Calculated properties

* HfB12 (Fm-3m, No. 225), r2SCAN structure: r2SCAN meta-GGA ballistic conductance per area (across the (001) plane) 0.508 ×10¹⁵ S/m², ballistic conductance per area (across the (110) plane) 0.583 ×10¹⁵ S/m², ballistic conductance per area (across the (111) plane) 0.604 ×10¹⁵ S/m²
* SnPd2Li (Fm-3m, No. 225), r2SCAN structure: DFT (PBEsol) (remark: the lattice has imaginary phonons at 295 K in one or more functionals) ballistic conductance per area (across the (001) plane) 0.908 ×10¹⁵ S/m², ballistic conductance per area (across the (110) plane) 0.898 ×10¹⁵ S/m², ballistic conductance per area (across the (111) plane) 0.914 ×10¹⁵ S/m²
* BiBa2Sb2 (Immm, No. 71), r2SCAN structure, axes a < b < c: r2SCAN + SOC (remark: without dispersion, so weakly bound layers or chains may lie too far apart) ballistic conductance per area (across the (111) plane) 0.255 ×10¹⁵ S/m²
* Sn2La (Cmmm, No. 65), r2SCAN structure, axes a < c < b: LAK ballistic conductance per area (across the (111) plane) 0.402 ×10¹⁵ S/m²
* L21 InCu2Lu, r2SCAN structure: HSE06 hybrid DFT ballistic conductance per area (across the (001) plane) 0.471 ×10¹⁵ S/m², ballistic conductance per area (across the (110) plane) 0.480 ×10¹⁵ S/m², ballistic conductance per area (across the (111) plane) 0.513 ×10¹⁵ S/m²
* Ag2Ba (P6/mmm, No. 191), r2SCAN structure: r2SCAN meta-GGA ballistic conductance per area (across the (0001) plane) 0.227 ×10¹⁵ S/m², ballistic conductance per area (across the (10-10) plane) 0.348 ×10¹⁵ S/m², ballistic conductance per area (across the (11-20) plane) 0.350 ×10¹⁵ S/m², ballistic conductance per area (across the (10-11) plane) 0.325 ×10¹⁵ S/m²
* TaNiP2 (Pnma), r2SCAN structure, axes b < a < c: r2SCAN meta-GGA ballistic conductance per area (across the (111) plane) 0.303 ×10¹⁵ S/m²
* Y3Cu4Ge4 (Immm), r2SCAN structure, axes a < b < c: HSE06 hybrid DFT ballistic conductance per area (across the (111) plane) 0.285 ×10¹⁵ S/m²